Mn3Ga2Al [Cmmm] by mBEEF → net magnetic moment μ 1.40 μ_B/atom
GaSb$_3$SeTe$_5$ [Pm, No. 6] by r2SCAN+D3(BJ) → V/N 30.7 Å³/atom
CuLa$_2$N$_2$ [I4/mmm, No. 139] by DFT (LDA) → N(E) within ~0.2 eV of E$_F$ 0.356 states/eV per atom
Cd$_2$Sn$_2$P$_3$Sb [C2, No. 5], under biaxial strain of +3% in the (010) plane by DFT-PBEsol → energy relative to the unstrained structure 10.33 meV atom⁻¹, ⟨σ$_∥$⟩ (tension positive) 1.988 GPa
Au$_2$ZnSiTe$_4$ [I$\bar{4}$, No. 82] by DFT (r2SCAN) → V/N 29.2 Å³/atom
Sn2SiGeSe6 [R3] by AM05 → formation energy from the elements -0.23 eV/atom
WAuSe$_4$ [P2/m, No. 10] by hybrid DFT (HSE06) → calculated electronic band gap 0.00 eV
ZrZn [P4/mmm, No. 123] by DFT (r2SCAN) (remark: doubtful) → ab-plane electron-phonon resistivity at 300 K 28.00 uOhm cm, c-axis electron-phonon resistivity at 300 K 27.95 uOhm cm, e-ph coupling constant 0.082, mean free path of electrons at 300 K 20.62 nm
LaIr$_2$Ga$_2$ [I4/mmm, No. 139] by DFT (r2SCAN) → N(E) within ~0.2 eV of E$_F$ 0.422 states/eV per atom, VRH shear modulus G 59.53 GPa, polycrystalline Young's modulus (Hill) 154.5 GPa, c$_{11}$ 207.4 GPa, c$_{12}$ 99.83 GPa, c$_{13}$ 88.05 GPa
WMo$_7$ [I4/mmm, No. 139] by DFT (r2SCAN) → ρ 11.32 g/cm3, average nearest-neighbor distance 2.729 Å, unit-cell parameter a 4.464 Å, unit cell dimension c 12.59 Å, ⟨d$_{NN}$⟩ (W site, 8-fold coordination) 2.732 Å
Mg$_5$ZnO$_6$ [P$\bar{3}$m1, No. 164], pressurized to 10 GPa by DFT-PBEsol → V/N 8.9 Å³/atom
HfZr$_2$ [P6/mmm, No. 191], under biaxial strain of -1% in the (0001) plane by TM → V/N 21.9 Å³/atom